r²SCAN run on CsTiWO4(AsO4) (space group P3), (0001) surface (remark: may be polar) finished: surface energy per unit area = 0.69 J/m²
r²SCAN run on Zn(OH)₂·H₂O (21̄1̄3) (space group R3, No. 146) (remark: perhaps lowered by a distortion) finished: surface energy per unit area = 0.33 J/m²
r²SCAN run on Ba₄Pd₂Ge (100) (space group I4̄2d, No. 122) finished: surface energy per unit area = 0.42 J/m²
r²SCAN run on Li6Pd5As (space group P-62m), (0001) surface finished: surface energy per unit area = 0.83 J/m²
r²SCAN run on DyZrPb (001) (space group P4/nmm, No. 129) finished: surface energy per unit area = 0.67 J/m²
r²SCAN run on WRuB₄ (101̄0) (space group P6̄m2, No. 187) finished: surface energy per unit area = 2.72 J/m²
r²SCAN run on Sr2Pt7AlAs3 (space group I-4m2), (101) surface finished: surface energy per unit area = 1.09 J/m²
r²SCAN run on RuB₃ (101̄1) (space group P6̄m2, No. 187) finished: surface energy per unit area = 2.18 J/m²
r²SCAN run on LiMgCuSn (space group F-43m), (100) surface finished: surface energy per unit area = 0.51 J/m²
r2SCAN+D4 run on BiAsO₃ (12̄0) (space group P1̄, No. 2) finished: surface energy per unit area = 0.45 J/m²
r²SCAN run on Mg₃As₂I₁₂ (011̄1) (space group P622, No. 177) finished: surface energy per unit area = 0.05 J/m²
r2SCAN+rVV10 run on Li₂CdZnGa₆As₈ (118) (space group Pmm2, No. 25) finished: surface energy per unit area = 0.76 J/m²
r²SCAN run on caesium metavanadate (100) (space group Pbcm, No. 57) finished: surface energy per unit area = 0.27 J/m²
r²SCAN run on Sr2PtIn2As3 (space group P-6m2), (10-11) surface finished: surface energy per unit area = 0.78 J/m²
r²SCAN run on GdTiO₃ (001) (space group Pnma, No. 62) finished: surface energy per unit area = 1.38 J/m²
r²SCAN run on Pd3RuO8 (space group R-3m), (10-14) surface finished: surface energy per unit area = 0.91 J/m²
r²SCAN run on fcc iridium (111) finished: surface energy per unit area = 2.53 J/m²
r2SCAN+rVV10 run on NaIn₂S₃ (010) (space group Immm, No. 71) finished: surface energy per unit area = 0.42 J/m²
r²SCAN run on InHf₄S₇ (0001) (space group R3̄m, No. 166) finished: surface energy per unit area = 0.04 J/m²
r²SCAN run on WRu (101) (space group P4/mmm, No. 123) finished: surface energy per unit area = 2.70 J/m²
r2SCAN+rVV10 run on nitrogen(III) fluoride (101̄4) (space group R3m, No. 160) finished: surface energy per unit area = 0.08 J/m²
r2SCAN+rVV10 run on Ta₂Fe₂SnTe (102) (space group P4̄m2, No. 115), ISPIN = 1 (remark: may be polar) finished: surface energy per unit area = 2.51 J/m²
r2SCAN+rVV10 run on K2Mg4Bi2TeSe (space group P21), (100) surface finished: surface energy per unit area = 0.46 J/m²
r2SCAN+rVV10 run on NiHf3Se6 (space group P63cm), (11-23) surface, no spin finished: surface energy per unit area = 0.75 J/m²